Computed values

RaSrTa2O7 (Immm) by r2SCAN => hole mass (along a) 0.92 m_e, hole mass (along b) 13 m_e